Simulation summary

Na2ZnBr2I2 (space group P1) by GGA-PBEsol -> E_f -1.2 eV per atom
Ti6In2O (space group Fm-3m) by SCAN (remark: doubtful: it includes the strain energy of another functional's geometry) -> E_f -0.9 eV per atom
AuSi4As2 (space group C2/m) by mBEEF (remark: doubtful: it includes the strain energy of another functional's geometry) -> E_f 0.2 eV per atom
Zr3Nb3Ge2Si (space group P-62m) by DFT-LDA -> E_f -0.5 eV per atom
ordered Ge0.25Si0.75 (space group P-4m2) by SevenNet-0 (machine-learned potential) -> E_f 0.0 eV per atom
Sc6MgZnN2 (space group R32) by GGA-PBEsol -> E_f -1.0 eV per atom
ZrHfGaC (space group P3m1) by MACE-MPA-0 (machine-learned potential) -> E_f -0.8 eV per atom
CoCu (space group Pm-3m) by r²SCAN (remark: doubtful: it includes the strain energy of another functional's geometry) -> E_f 0.3 eV per atom
CuAu2Sn4 (space group R-3m) by HSE (remark: doubtful: it includes the strain energy of another functional's geometry) -> E_f -0.1 eV per atom
Mn2CoN (space group P-6m2) by r²SCAN (remark: doubtful: the run may have ended in a false, metastable or unconverged electronic or spin state) -> E_f 0.0 eV per atom
TaV3Ir2Co4 (space group Pmc21) by r²SCAN -> E_f -0.2 eV per atom
MgInB4 (space group P6/mmm) by DFT-LDA (remark: doubtful: it includes the strain energy of another functional's geometry) -> E_f 0.2 eV per atom